r2SCAN molecular dynamics run on β-Si3N4(0001) with 6.0 F and 6.0 NH per nm², recoil ejection of SiF from the surface, SiF launched as a whole with 21.86 eV along the outward normal, its Si having 3 bonds to surface N and lying 1.28 Å below the outermost atom, 1.50 nm² surface cell, T = 0 K, single trajectory finished: normal kinetic energy of SiF at 76.17 fs = 0.36 eV, normal kinetic energy of SiF at 119.61 fs = 0.24 eV
r2SCAN molecular dynamics run on Si(100)-(2×1):H surface (one H per dimer atom) after substitution of F for H at 0.8 sites/nm², recoil ejection of SiF from the surface, one run with SiF recoiling as a unit at an initial 8.685 eV along the outward normal, bound to the surface by 3 Si–Si bonds, its Si starting 1.51 Å below the uppermost atom, 1.18 nm² supercell at 0 K finished: normal kinetic energy of SiF at 103.3 fs = 0.91 eV, normal kinetic energy of SiF at 131.8 fs = 0.62 eV